Calculated properties

Task: estimate the HSE06 result for CaSrN (C2/m, No. 12).
Answer: theoretical energy gap 0.00 eV

Task: estimate the r2SCAN result for Sn₆NiSr₂ (P3̄m1, No. 164).
Answer: magnitude of C_Q(Ni) 3.58 MHz, Ni NQR frequency ν_NQR (highest line) 1.79 MHz, tin electric field gradient (V_zz) -9.23 ×10²¹ V/m² and EFG asymmetry parameter η at the Sn site 0.51

Task: estimate the r2SCAN result for Ti₃Y₂Ge₄ (P2₁/c, No. 14).
Answer: yttrium electric field gradient (V_zz) -1.94 ×10²¹ V/m² and EFG asymmetry parameter η at the Y site 0.96

Task: estimate the r²SCAN+rVV10 result for C9H10O4 (P-1).
Answer: average Bader volume per C atom 9.0 Å³, average Bader volume per H atom 5.6 Å³ and average Bader volume per O atom 14.6 Å³

Q: What does r2SCAN give for La3Ni2Si4 (C2/m)?
A: The real part of the dielectric constant at a wavelength of 633 nm is 4.8 and the imaginary part of the relative permittivity at 633 nm is 13.

Task: estimate the r2SCAN result for Rb3WO3F3 (R3).
Answer: atomization energy per atom with SOC 4.84 eV atom⁻¹

Q: What does r2SCAN give for Pd₂Ni₆LaCaB₂ (P6/mmm, No. 191)?
A: The unscreened Drude plasma energy is 3.13 eV, the smallest principal value of unscreened ħω_p is 2.28 eV, the lowest bulk plasmon energy is 8.84 eV, the solar absorptance α_s (opaque) is 40 %, the T_lum (film thickness 10 nm) is 22 % and the hyperbolic window width is 0.00 eV.

Task: estimate the r2SCAN result for Rh₂MgGe₂ (I4/mmm, No. 139).
Answer: Rh 4d projected DOS at the Fermi level (states/eV per Rh atom) 0.40, Ge 4s projected DOS at the Fermi level (states/eV per Ge atom) 0.049 and Ge 4p projected DOS at the Fermi level (states/eV per Ge atom) 0.27

Task: estimate the r²SCAN+U result for CsCeTa2O7 (P4/mmm).
Answer: magnitude of C_Q(Ta) 1219 MHz and Ta NQR frequency ν_NQR (highest line) 261 MHz

Q: What does r2SCAN give for VTi₃C₂As₂ (P3m1, No. 156)?
A: The Im ε_inter at ħω = 3 eV is 15 and the Im ε_inter at ħω = 5 eV is 12.

Q: What does r2SCAN give for AgBS₂ (P2₁, No. 4)?
A: The bulk modulus B is 30.9 GPa.

Task: estimate the r²SCAN + spin-orbit coupling result for Ca₃Si₉B₃₆C (R3m, No. 160).
Answer: spin splitting of the valence band 0.00 meV and conduction band spin-splitting energy 0.00 meV

Q: What does r2SCAN give for LiZr4S8 (F-43m)?
A: The Zr 4d projected DOS at the Fermi level (states/eV per Zr atom) is 0.74 and the S 3p projected DOS at the Fermi level (states/eV per S atom) is 0.061.

Q: What does r2SCAN give for Co3Si (Pnma)?
A: The net spin moment is 0.11 μB/atom.

Q: What does r²SCAN+rVV10 give for Y₃SiTe₂ (Immm, No. 71)?
A: The silicon electric field gradient (V_zz) is 1.79 ×10²¹ V/m², the EFG asymmetry parameter η at the Si site is 0.36, the tellurium electric field gradient (V_zz) is -5.06 ×10²¹ V/m² and the EFG asymmetry parameter η at the Te site is 0.52.

Q: What does HSE06 give for PbAs₂O₄ (P2₁/c, No. 14)?
A: The theoretical minimum direct band gap is 3.97 eV, the theoretical E_g^SOC is 3.79 eV and the theoretical spin-orbit-corrected direct band-gap energy is 3.79 eV.